Formula; Symmetry; System; Method; Remark; Result
WSi2; I4/mmm; free-standing 1.82 nm thick (110) film, 8 atomic layers, 300 K, current along [1-1-1]; PBEsol on rescaled r²SCAN geometries; not checked against measurements; "ballistic conductance per unit width 9.08 G₀/nm; area-specific ballistic conductance G_bal/A 0.387 ×10¹⁵ S/m²; conductance per unit cross section relative to bulk in the ballistic limit 2.31; relative conductivity σ/σ_bulk (constant-τ approximation, same τ for both) 1.08"
cubic AlRu; Pm3̄m, no. 221; freestanding 2.95-nm-thick (110)-oriented thin film, at 300 K, for charge transport in the [001] direction in a slab of 14 atomic planes; PBEsol on rescaled r²SCAN geometries; "not checked against measurements; functionals differ widely on its moments"; "Sharvin conductance per unit width with EF shifted by -0.2 eV 46.4 G₀/nm; Sharvin conductance per unit width with EF shifted by -0.1 eV 46.7 G₀/nm; Sharvin conductance per unit width with EF shifted by +0.1 eV 43.9 G₀/nm; Sharvin conductance per unit width with EF shifted by +0.2 eV 39.1 G₀/nm"
tetragonal Al₂Cu; I4/mcm, no. 140; freestanding 3-nm-thick (101)-oriented thin film, 48-atomic-layer slab, both surfaces Al-terminated, unrelaxed spacing of 0.34 Å to the subsurface Cu layer, T = 300 K, transport along [11̄1̄]; RPBE on rescaled r²SCAN geometries; not checked against measurements; "ballistic conductance per unit width 22.3 G₀/nm; area-specific ballistic conductance G_bal/A 0.565 ×10¹⁵ S/m²; conductance per unit cross section relative to bulk in the ballistic limit 0.582; relative conductivity σ/σ_bulk (constant-τ approximation, same τ for both) 0.378"
orthorhombic IrSi; Pnma, no. 62; freestanding 1.11-nm-thick (100)-oriented thin film, 12-atomic-layer slab, both surfaces Si-terminated, unrelaxed spacing of 1.00 Å to the subsurface Ir layer, T = 300 K, transport along [001]; DFT-r2SCAN; not checked against measurements; "ballistic conductance per unit width 7.06 G₀/nm; area-specific ballistic conductance G_bal/A 0.493 ×10¹⁵ S/m²; conductance per unit cross section relative to bulk in the ballistic limit 1.55; relative conductivity σ/σ_bulk (constant-τ approximation, same τ for both) 1.49"
CoSi2; Fm-3m; free-standing 1.23 nm thick (111) film, 12 atomic layers, both faces Si-terminated and cut 0.77 Å above the next Co layer, with 8.2 F atoms/nm² adsorbed in an ordered layer on the top face, 300 K, current along [10-1]; PBEsol on rescaled r²SCAN geometries; not checked against measurements; "Sharvin conductance per unit width with EF shifted by -0.2 eV 12.1 G₀/nm; Sharvin conductance per unit width with EF shifted by -0.1 eV 12.2 G₀/nm; Sharvin conductance per unit width with EF shifted by +0.1 eV 10.1 G₀/nm; Sharvin conductance per unit width with EF shifted by +0.2 eV 8.58 G₀/nm"
cubic Ir; Fm3̄m, no. 225; freestanding 0.39-nm-thick (100)-oriented thin film, at 300 K, for charge transport in the [001] direction in a slab of 2 atomic planes; RPBE on rescaled r²SCAN geometries; "not checked against measurements; the relaxation wasn't fully converged; functionals differ widely on its moments"; "ballistic conductance per unit width 11.3 G₀/nm; area-specific ballistic conductance G_bal/A 2.24 ×10¹⁵ S/m²; conductance per unit cross section relative to bulk in the ballistic limit 1.12; relative conductivity σ/σ_bulk (constant-τ approximation, same τ for both) 0.725; G↑/(G↑ + G↓) in the ballistic limit (↑ = majority spin) 45 %"
cubic Rh; Fm3̄m, no. 225; freestanding 0.66-nm-thick (111)-oriented thin film, 3 atomic layers thick, top surface covered by an ordered nitrogen overlayer at 8 atoms nm⁻², T = 300 K, current ∥ [12̄1]; RPBE on rescaled r²SCAN geometries; "not checked against measurements; functionals differ widely on its moments"; "ballistic conductance per unit width 11.9 G₀/nm; area-specific ballistic conductance G_bal/A 1.38 ×10¹⁵ S/m²; conductance per unit cross section relative to bulk in the ballistic limit 0.612; relative conductivity σ/σ_bulk (constant-τ approximation, same τ for both) 0.371; ballistic conductance normalized to the clean-film value in the same crystallographic direction 0.698"
Ta; Im-3m; free-standing 0.7 nm thick (110) film, 3 atomic layers, with 6.5 N atoms/nm² adsorbed in an ordered layer on the top face, 300 K, current along [1-1-1]; PBEsol on rescaled r²SCAN geometries; not checked against measurements; "ballistic conductance per unit width 7.96 G₀/nm; area-specific ballistic conductance G_bal/A 0.886 ×10¹⁵ S/m²; conductance per unit cross section relative to bulk in the ballistic limit 0.492; relative conductivity σ/σ_bulk (constant-τ approximation, same τ for both) 0.278; ballistic conductance normalized to the clean-film value in the same crystallographic direction 0.608"
cubic Al; Fm3̄m, no. 225; freestanding 0.92-nm-thick (111)-oriented thin film, at 300 K, for charge transport in the [12̄1] direction in a slab of 4 atomic planes; DFT-r2SCAN; not checked against measurements; "Sharvin conductance per unit width with EF shifted by -0.2 eV 16.3 G₀/nm; Sharvin conductance per unit width with EF shifted by -0.1 eV 16.3 G₀/nm; Sharvin conductance per unit width with EF shifted by +0.1 eV 16.6 G₀/nm; Sharvin conductance per unit width with EF shifted by +0.2 eV 16.9 G₀/nm"
NiSi2; Fm-3m; free-standing 1.24 nm thick (111) film, 12 atomic layers, both faces Si-terminated and cut 0.78 Å above the next Ni layer, with 8 F atoms/nm² adsorbed in an ordered layer on the top face, 300 K, current along [10-1]; PBEsol on rescaled r²SCAN geometries; not checked against measurements; "Sharvin conductance per unit width with EF shifted by -0.2 eV 8.01 G₀/nm; Sharvin conductance per unit width with EF shifted by -0.1 eV 7.69 G₀/nm; Sharvin conductance per unit width with EF shifted by +0.1 eV 8.03 G₀/nm; Sharvin conductance per unit width with EF shifted by +0.2 eV 8.55 G₀/nm"
orthorhombic NiSi; Pnma, no. 62; freestanding 0.67-nm-thick (010)-oriented thin film, 4 atomic layers thick, top surface covered by an ordered fluorine overlayer at 3.5 atoms nm⁻², T = 300 K, current ∥ [001]; RPBE on rescaled r²SCAN geometries; not checked against measurements; "Sharvin conductance per unit width with EF shifted by -0.2 eV 3.33 G₀/nm; Sharvin conductance per unit width with EF shifted by -0.1 eV 2.95 G₀/nm; Sharvin conductance per unit width with EF shifted by +0.1 eV 3.17 G₀/nm; Sharvin conductance per unit width with EF shifted by +0.2 eV 3.73 G₀/nm"
cubic Au; Fm3̄m, no. 225; freestanding 1.91-nm-thick (111)-oriented thin film, at 300 K, for charge transport in the [101̄] direction in a slab of 8 atomic planes; PBEsol on rescaled r²SCAN geometries; not checked against measurements; "Sharvin conductance per unit width with EF shifted by -0.2 eV 21.9 G₀/nm; Sharvin conductance per unit width with EF shifted by -0.1 eV 22.3 G₀/nm; Sharvin conductance per unit width with EF shifted by +0.1 eV 23.1 G₀/nm; Sharvin conductance per unit width with EF shifted by +0.2 eV 23.2 G₀/nm"
cubic Mo; Im3̄m, no. 229; freestanding 0.45-nm-thick (110)-oriented thin film, at 300 K, for charge transport in the [11̄1̄] direction in a slab of 2 atomic planes; PBEsol on rescaled r²SCAN geometries; not checked against measurements; "ballistic conductance per unit width 10.6 G₀/nm; area-specific ballistic conductance G_bal/A 1.85 ×10¹⁵ S/m²; conductance per unit cross section relative to bulk in the ballistic limit 1.44; relative conductivity σ/σ_bulk (constant-τ approximation, same τ for both) 1.14"
WC; P-6m2; free-standing 1.75 nm thick (11-20) film, 12 atomic layers, 300 K, current along [1-100]; PBEsol + non-self-consistent spin-orbit coupling on rescaled r²SCAN geometries; "not checked against measurements; functionals differ widely on its moments"; "ballistic conductance per unit width 6.12 G₀/nm; area-specific ballistic conductance G_bal/A 0.272 ×10¹⁵ S/m²; conductance per unit cross section relative to bulk in the ballistic limit 0.914; relative conductivity σ/σ_bulk (constant-τ approximation, same τ for both) 0.606"
cubic Cu; Fm3̄m, no. 225; freestanding 0.41-nm-thick (111)-oriented thin film, at 300 K, for charge transport in the [101̄] direction in a slab of 2 atomic planes; DFT-r2SCAN; not checked against measurements; "Sharvin conductance per unit width with EF shifted by -0.2 eV 6.37 G₀/nm; Sharvin conductance per unit width with EF shifted by -0.1 eV 6.82 G₀/nm; Sharvin conductance per unit width with EF shifted by +0.1 eV 7.10 G₀/nm; Sharvin conductance per unit width with EF shifted by +0.2 eV 7.36 G₀/nm"
NbAs; I41md; free-standing 1.18 nm thick (001) film, 8 atomic layers, unlike faces with the top one Nb-terminated, with 8.3 O atoms/nm² adsorbed in an ordered layer on the top face, 300 K, current along the less conductive in-plane <100> axis; RPBE on rescaled r²SCAN geometries; not checked against measurements; "ballistic conductance per unit width 4.69 G₀/nm; area-specific ballistic conductance G_bal/A 0.306 ×10¹⁵ S/m²; conductance per unit cross section relative to bulk in the ballistic limit 5.72; relative conductivity σ/σ_bulk (constant-τ approximation, same τ for both) 5.02; ballistic conductance normalized to the clean-film value in the same crystallographic direction 0.984"
W; Im-3m; free-standing 0.73 nm thick (111) film, 8 atomic layers, 300 K, current along [10-1]; DFT-r2SCAN; "not checked against measurements; magnetic here, unlike the bulk, perhaps spuriously; functionals differ widely on its moments"; "Sharvin conductance per unit width with EF shifted by -0.2 eV 5.18 G₀/nm; Sharvin conductance per unit width with EF shifted by -0.1 eV 5.59 G₀/nm; Sharvin conductance per unit width with EF shifted by +0.1 eV 5.89 G₀/nm; Sharvin conductance per unit width with EF shifted by +0.2 eV 6.55 G₀/nm"
VSi2; P6222; free-standing 0.63 nm thick (0001) film, 3 atomic layers, 300 K, current along [10-10]; RPBE on rescaled r²SCAN geometries; not checked against measurements; "Sharvin conductance per unit width with EF shifted by -0.2 eV 3.86 G₀/nm; Sharvin conductance per unit width with EF shifted by -0.1 eV 2.59 G₀/nm; Sharvin conductance per unit width with EF shifted by +0.1 eV 3.14 G₀/nm; Sharvin conductance per unit width with EF shifted by +0.2 eV 4.51 G₀/nm"
Ag; Fm-3m; free-standing 1.16 nm thick (110) film, 8 atomic layers, 300 K, current along [001]; RPBE on rescaled r²SCAN geometries; not checked against measurements; "ballistic conductance per unit width 11.2 G₀/nm; area-specific ballistic conductance G_bal/A 0.731 ×10¹⁵ S/m²; conductance per unit cross section relative to bulk in the ballistic limit 0.888; relative conductivity σ/σ_bulk (constant-τ approximation, same τ for both) 0.750"
cubic Nb; Im3̄m, no. 229; freestanding 0.47-nm-thick (110)-oriented thin film, at 300 K, for charge transport in the [11̄1̄] direction in a slab of 2 atomic planes; PBEsol + non-self-consistent spin-orbit coupling on rescaled r²SCAN geometries; not checked against measurements; "Sharvin conductance per unit width with EF shifted by -0.2 eV 9.43 G₀/nm; Sharvin conductance per unit width with EF shifted by -0.1 eV 10.2 G₀/nm; Sharvin conductance per unit width with EF shifted by +0.1 eV 9.85 G₀/nm; Sharvin conductance per unit width with EF shifted by +0.2 eV 9.84 G₀/nm"
cubic AlPt; P2₁3, no. 198; freestanding 1.71-nm-thick (100)-oriented thin film, thickness: 14 atomic layers, termination on both faces: Al/Pt cut 0.92 Å above the next Al/Pt layer, temperature: 300 K, current direction: more conductive in-plane <100>; PBEsol on rescaled r²SCAN geometries; not checked against measurements; "ballistic conductance per unit width 5.38 G₀/nm; area-specific ballistic conductance G_bal/A 0.245 ×10¹⁵ S/m²; conductance per unit cross section relative to bulk in the ballistic limit 1.17; relative conductivity σ/σ_bulk (constant-τ approximation, same τ for both) 1.18"
cubic Co; Fm3̄m, no. 225; freestanding 0.4-nm-thick (111)-oriented thin film, at 300 K, for charge transport in the [12̄1] direction in a slab of 2 atomic planes; DFT-PBEsol; not checked against measurements; "Sharvin conductance per unit width with EF shifted by -0.2 eV 7.25 G₀/nm; Sharvin conductance per unit width with EF shifted by -0.1 eV 6.92 G₀/nm; Sharvin conductance per unit width with EF shifted by +0.1 eV 6.30 G₀/nm; Sharvin conductance per unit width with EF shifted by +0.2 eV 6.05 G₀/nm"
Os; P63/mmc; free-standing 1.73 nm thick (0001) film, 8 atomic layers, 300 K, current along [11-20]; PBEsol + non-self-consistent spin-orbit coupling on rescaled r²SCAN geometries; not checked against measurements; "Sharvin conductance per unit width with EF shifted by -0.2 eV 26.0 G₀/nm; Sharvin conductance per unit width with EF shifted by -0.1 eV 28.2 G₀/nm; Sharvin conductance per unit width with EF shifted by +0.1 eV 29.5 G₀/nm; Sharvin conductance per unit width with EF shifted by +0.2 eV 30.1 G₀/nm"
IrAl; Pm-3m; free-standing 1.12 nm thick (111) film, 13 atomic layers, both faces Al-terminated, 300 K, current along [1-21]; PBEsol on rescaled r²SCAN geometries; not checked against measurements; "ballistic conductance per unit width 7.56 G₀/nm; area-specific ballistic conductance G_bal/A 0.522 ×10¹⁵ S/m²; conductance per unit cross section relative to bulk in the ballistic limit 1.60; relative conductivity σ/σ_bulk (constant-τ approximation, same τ for both) 1.23"